{"compound": "gaseous Mg(thd)⁻", "system": "singlet, anion of: (2,2,6,6-tetramethyl-3,5-heptanedionato)magnesium", "method": "ωB97M-V//ωB97X-D3(BJ)", "electronic energy of the triplet relative to the singlet [eV]": 0.51}
{"compound": "gaseous ZrCl2Br⁻", "system": "singlet, anion of: bromodichlorozirconium", "method": "PBE0-D3(BJ)//ωB97X-D3(BJ)", "remark": "a ground state's spin is unsure", "electronic energy of the triplet relative to the singlet [eV]": -0.07}
{"compound": "gaseous Rh(CO)(CNMe)⁺", "system": "singlet, cation of: carbonyl(methyl isocyanide)rhodium", "method": "r²SCAN-D4//ωB97X-D3(BJ)", "remark": "a ground state's spin is unsure", "electronic energy of the triplet relative to the singlet [eV]": 0.16}
{"compound": "gaseous MoMe(CO)3⁺", "system": "singlet, cation of: tricarbonyl(methyl)molybdenum", "method": "PBE0-D3(BJ)//ωB97X-D3(BJ)", "electronic energy of the triplet relative to the singlet [eV]": 0.37}